DFT results

HSE06 with spin–orbit coupling gives holes in ordered Bi2Te1.5Se1.5 [Cm] a peak relaxation-time-normalized power factor at 300 K of 15 ×10¹⁰ W/(m K² s), a peak relaxation-time-normalized power factor at 600 K of 29 ×10¹⁰ W/(m K² s) and a peak relaxation-time-normalized power factor at 900 K of 37 ×10¹⁰ W/(m K² s).